Simulation summary

Within GGA-PBEsol, Co2Cu5Al [R-3m] (-0.75% uniaxial strain along [0001]) is found to have a total magnetic moment per atom of 0.4 μB per atom.